Simulation summary

DFT-r2SCAN run on orthorhombic InAuMgCa [Cmc2_1] finished: Re(ε) at 633 nm = -0.93, Im(ε) at 633 nm = 18
DFT-r2SCAN run on tetragonal In4AgRh5 [P4/mmm] finished: Re(ε) at 633 nm = -2.2, Im(ε) at 633 nm = 17
DFT-r2SCAN run on monoclinic AgCa3Ge3 [C2/m] finished: Re(ε) at 633 nm = 13, Im(ε) at 633 nm = 13
DFT-r2SCAN run on rhombohedral GaPdIr2Sc4 [R-3m] finished: Re(ε) at 633 nm = -1.7, Im(ε) at 633 nm = 7.9
DFT-r2SCAN run on tetragonal PdRh2Mg2Sc5 [P4/mbm] finished: Re(ε) at 633 nm = -5.3, Im(ε) at 633 nm = 15
DFT-r2SCAN run on Cu4ZnSi [Cmcm] finished: Re(ε) at 633 nm = -13, Im(ε) at 633 nm = 12
r2SCAN+rVV10 run on trigonal Sn3SeS2 [P-3m1] finished: Re(ε) at 633 nm = 20, Im(ε) at 633 nm = 31
DFT-r2SCAN run on tetragonal AlZn3Ba2Ge4 [P-4m2] finished: Re(ε) at 633 nm = 9.3, Im(ε) at 633 nm = 21